DFT results

crystal  space group  system  theory  remark  result  experimental value
monoclinic Na₃BiMg₂O₆  C2/m  -  r²SCAN+rVV10  -  K_0 103 GPa  -
rhombohedral BaHgO₂  R3̄m  -  DFT-r2SCAN  -  aa component of the lattice thermal conductivity tensor at room temperature (BTE with r2SCAN force constants) 5.91 W/mK; κ_L along b at room temperature (r2SCAN, phonon BTE) 5.91 W/mK; r2SCAN BTE lattice thermal conductivity along c at room temperature 9.87 W/mK; κ-weighted median phonon MFP (r2SCAN, BTE, 300 K) 63.0 nm; lattice contribution to the thermal conductivity at room temperature (directional average, single isotope per element, r2SCAN + BTE) 7.27 W/mK; four-phonon scattering fraction for heat-carrying modes at room temperature from the Boltzmann transport equation with r2SCAN 14.0 %  -
trigonal Ag₂InGaO₄  P3̄m1  -  DFT-HSE06  -  BTE-calculated a-axis lattice thermal conductivity κ_L at room temperature at the HSE06 level 10.10 W/mK; lattice thermal conductivity κ_b at room temperature from HSE06 BTE calculations 10.10 W/mK; lattice thermal conductivity along the c axis at room temperature (BTE, HSE06) 16.43 W/mK; phonon mean-free-path at a normalised accumulated thermal conductivity of 0.5 at room temperature (Peierls–Boltzmann equation, HSE06) 40.7 nm; HSE06-BTE average κ_lat at room temperature with no isotope scattering 12.30 W/mK; relative weight of the four-phonon channel in the scattering of phonons that carry heat, from HSE06-based Boltzmann transport at room temperature 14.0 %  -
hexagonal HfReSi(112̄1) surface  P6̄2m  -  DFT-r2SCAN  -  surface formation energy 2.72 J m⁻²  -
orthorhombic ZrTiC  Imma  -  DFT-r2SCAN  -  median-to-maximum ratio of the plasma frequencies along the three principal axes 0.88; total solar absorptance of a smooth, flat surface 47 %; T_vis (daylight, 10 nm thick film) 38 %; plasmonic quality factor −ε_1/ε_2 at 633 nm 0.14; spectral reflectance at 633 nm 51 %; polarization-dependent reflectance difference (633 nm) 5 points  -
rhombohedral Fe₅Co₄Ge  R3̄m  -  Meep, on r²SCAN  -  polarization extinction ratio (PER) of the wire grid at 365 nm 31.5 dB; transmission of the wire grid at 365 nm 67 %  -
tetragonal MgBeTe₂  I4̄2d  -  an optimally tuned hybrid with spin-orbit coupling  -  theoretical energy gap 3.21 eV  -
orthorhombic Zr₂Co₂Ga  Immm  -  r²SCAN, Reuss's bound at 300 K  -  bulk modulus in the Reuss approximation at room temperature from the r2SCAN meta-GGA 135.6 GPa  -
monoclinic Rh₂Pt₅(311̄) surface  C2/m  -  DFT-r2SCAN  -  surface formation energy 1.80 J m⁻²  -
hexagonal Mg₈ZnN₆(112̄0) surface  P6₃/mcm  -  DFT-r2SCAN  -  surface formation energy 1.40 J m⁻²  -
monoclinic InSbSe₃  P2₁/m  -  DFT-HSE06  -  theoretical energy gap 0.89 eV  InSbSe3 (α, orthorhombic): band gap = 1.1 eV
rhombohedral KTlO₂  R3̄m  -  DD-r²SCANH with spin-orbit coupling  -  DD-r2SCANH minimum direct gap minus fundamental gap 0.13 eV  -
rocksaline MgMoN₂  -  -  ensemble Monte Carlo (on r²SCAN's valleys corrected by HSE06)  with couplings borrowed from higher states, still rising where the simulation ends  peak electron drift velocity 1.44 10⁷ cm/s  -
rhombohedral ZnInAsTe  R3m  -  Boltzmann equation in r²SCAN  -  fraction of the phonon thermal conductivity carried by interband tunneling at room temperature (r2SCAN BTE) 0.57 %; κ_L anisotropy (max/min) at room temperature from the r²SCAN phonon BTE 1.24; minimum principal component of κ_ph(300 K) from the BTE at the r²SCAN level 10.14 W/mK; mean relative spectral width of the phonon modes at room temperature from Boltzmann transport theory at the r²SCAN level 1.53 %; avg. lattice thermal conductivity (LTC) at room temperature with the r2SCAN meta-GGA 11.77 W/mK  -
In2Te2Se  Cc  temperature: 300  DFT-HSE06  -  lattice thermal conductivity along the c axis at room temperature (BTE, HSE06) 2.20 W/mK  -
tetragonal K₂Zn₆O₇  P4₂/mnm  -  DFT-HSE06  -  theoretical energy gap 2.56 eV  -
β-iron(II) molybdate  -  -  r²SCAN+U+rVV10  -  theoretical energy gap 1.72 eV  -
tetragonal ZnAl₈  I4/mmm  -  DFT-r2SCAN  -  total magnetic moment per atom 0.00 Bohr magnetons per atom  -
cubic DyCu₆O₈Cl  Fm3̄m  -  DFT-r2SCAN  -  D_calc 6.08 g/cm^3; energy above the lowest-energy combination of other phases -26 meV atom⁻¹; DOS(E_F) 0.11 per eV per atom  -
tetragonal MgCd₄O₅  I4̄  -  r²SCAN+rVV10  -  D_calc 6.09 g/cm^3; energy above the lowest-energy combination of other phases 135 meV atom⁻¹; cohesive energy of the solid 3.66 eV atom⁻¹  -
monoclinic Ca₂MgIrO₆  P2₁/c  -  DFT-r2SCAN  -  κ-weighted median phonon MFP (r2SCAN, BTE, 300 K) 34.2 nm; four-phonon scattering fraction for heat-carrying modes at room temperature from the Boltzmann transport equation with r2SCAN 6.3 %; κ_L/κ_L,bulk for a grain size of 50 nm (r2SCAN, 300 K) 58.6 %  -
ε-ditungsten carbide  -  -  DFT-r2SCAN  -  median-to-maximum ratio of the plasma frequencies along the three principal axes 0.97; total solar absorptance of a smooth, flat surface 39 %; T_vis (daylight, 10 nm thick film) 22 %; plasmonic quality factor −ε_1/ε_2 at 633 nm 0.00; spectral reflectance at 633 nm 52 %; polarization-dependent reflectance difference (633 nm) 1 points  -
rhombohedral Gd₆WO₁₂  R3̄  -  DFT-r2SCAN  without scattering by spins  aa component of the lattice thermal conductivity tensor at room temperature (BTE with r2SCAN force constants) 3.64 W/mK; κ_L along b at room temperature (r2SCAN, phonon BTE) 3.64 W/mK; r2SCAN BTE lattice thermal conductivity along c at room temperature 4.78 W/mK; lattice contribution to the thermal conductivity at room temperature (directional average, single isotope per element, r2SCAN + BTE) 4.03 W/mK; r2SCAN Boltzmann-transport lattice thermal conductivity κ_l along the best-conducting direction at room temperature 4.78 W/mK  -
rhombohedral RbSn₂Sb₂  R3̄m  -  r²SCAN+rVV10  -  V/N 34.4 Å3/atom  -